We ran DFT (PBEsol) on TiWZn4 (P4/mmm) (remark: without LO-TO splitting) and found that its highest zone-center phonon frequency is 242 cm⁻¹.